Computed values

VASP (PBEsol with hybrid band edges) gives a 4H-SiC crystal grown at 1600 °C (anion share 1) with Al incorporated at 10^18 cm⁻³ (remark: in holes, at the solubility limit) a base-10 logarithm of the doping limit per cm³ of 17.01.

Our DFT code (r²SCAN) predicts that WS2, doped with 10^20.4 cm⁻³ Ta, grown at 950 °C with anion share 0.3 (remark: in holes, at the solubility limit) has a base-10 logarithm of the doping limit per cm³ of 20.72.

VASP (PBEsol with hybrid band edges) predicts that 10^19.75 cm⁻³ Ga-doped germanium grown at a temperature of 900 °C (remark: in holes, at the solubility limit) has a base-10 logarithm of the doping limit per cm³ of 20.67.

VASP (PBEsol) predicts that GaAs, doped with 10^20.3 cm⁻³ Be and 10^18.2 cm⁻³ Te, grown at 600 °C with anion share 0.55 (remark: in holes, at the solubility limit) has a base-10 logarithm of the doping limit per cm³ of 20.54.

VASP (PBEsol) gives In-doped SnSe (10^19 cm⁻³) grown at 500 °C with an anion share of 1 (remark: in holes, at the solubility limit) a base-10 logarithm of the doping limit per cm³ of 20.08.

HSE (33% exact exchange) defect energies in mass action gives GaAs:Be (45% GaSb, [Be] = 10^19.62 cm⁻³, growth temperature 700 °C, anion share 0.59) (remark: in holes, at the solubility limit) a base-10 logarithm of the doping limit per cm³ of 19.89.

VASP (PBEsol) predicts that Be-doped BP (10^19 cm⁻³) grown at 800 °C with an anion share of 0.5 (remark: in holes, at the solubility limit) has a base-10 logarithm of the doping limit per cm³ of 18.62.

VASP (PBEsol) gives ZnTe, doped with 10^17.9 cm⁻³ As, grown at 1000 °C with anion share 0 (remark: in holes, at the solubility limit) a base-10 logarithm of the doping limit per cm³ of 20.51.